First-principles data

[r2SCAN+U] tetragonal Ba2MnTaO6 in I4/mmm: mean free path at which the normalized cumulative κ_ph reaches 0.5 at 300 K in r²SCAN+U BTE calculations = 26.7 nm, r2SCAN+U BTE 4ph share of heat-carrying phonon scattering at T = 300 K = 7.4 %
[r2SCAN+U] monoclinic SrVF5 in P21/c: mean free path at which the normalized cumulative κ_ph reaches 0.5 at 300 K in r²SCAN+U BTE calculations = 8.6 nm, r2SCAN+U BTE 4ph share of heat-carrying phonon scattering at T = 300 K = 14.0 %
[r2SCAN+U] orthorhombic VO in Pmmn: mean free path at which the normalized cumulative κ_ph reaches 0.5 at 300 K in r²SCAN+U BTE calculations = 76.1 nm, r2SCAN+U BTE 4ph share of heat-carrying phonon scattering at T = 300 K = 6.2 %
[r2SCAN+U] orthorhombic Ba2La4CuPtO10 in Cmmm: mean free path at which the normalized cumulative κ_ph reaches 0.5 at 300 K in r²SCAN+U BTE calculations = 10.6 nm, r2SCAN+U BTE 4ph share of heat-carrying phonon scattering at T = 300 K = 10.8 %
[r2SCAN+U] rhombohedral ZnNiO2 in R-3m: mean free path at which the normalized cumulative κ_ph reaches 0.5 at 300 K in r²SCAN+U BTE calculations = 33.6 nm, r2SCAN+U BTE 4ph share of heat-carrying phonon scattering at T = 300 K = 11.0 %
[r2SCAN+U] monoclinic Nd3Ni2TaO9 in P21/c: mean free path at which the normalized cumulative κ_ph reaches 0.5 at 300 K in r²SCAN+U BTE calculations = 40.8 nm, r2SCAN+U BTE 4ph share of heat-carrying phonon scattering at T = 300 K = 4.7 %
[r2SCAN+U] orthorhombic WMo2O6 in Pbcn: mean free path at which the normalized cumulative κ_ph reaches 0.5 at 300 K in r²SCAN+U BTE calculations = 129.3 nm, r2SCAN+U BTE 4ph share of heat-carrying phonon scattering at T = 300 K = 2.5 %
[r2SCAN+U] rhombohedral Mg3VO4 in R-3m: mean free path at which the normalized cumulative κ_ph reaches 0.5 at 300 K in r²SCAN+U BTE calculations = 24.4 nm, r2SCAN+U BTE 4ph share of heat-carrying phonon scattering at T = 300 K = 8.5 %
[r2SCAN+U] α1-Cr2P2O7: mean free path at which the normalized cumulative κ_ph reaches 0.5 at 300 K in r²SCAN+U BTE calculations = 6.9 nm, r2SCAN+U BTE 4ph share of heat-carrying phonon scattering at T = 300 K = 25.7 %
[r2SCAN+U] monoclinic NiV2O6 in C2/c: mean free path at which the normalized cumulative κ_ph reaches 0.5 at 300 K in r²SCAN+U BTE calculations = 7.3 nm, r2SCAN+U BTE 4ph share of heat-carrying phonon scattering at T = 300 K = 24.0 %
[r2SCAN+U] triclinic AgFeV2O7 in P-1: mean free path at which the normalized cumulative κ_ph reaches 0.5 at 300 K in r²SCAN+U BTE calculations = 2.1 nm, r2SCAN+U BTE 4ph share of heat-carrying phonon scattering at T = 300 K = 24.9 %
[r2SCAN+U] monoclinic Mg4VO5 in C2/m: mean free path at which the normalized cumulative κ_ph reaches 0.5 at 300 K in r²SCAN+U BTE calculations = 47.3 nm, r2SCAN+U BTE 4ph share of heat-carrying phonon scattering at T = 300 K = 6.3 %, relative increase in r²SCAN+U κ_ph at T = 300 K with isotope scattering switched off = 6.2 %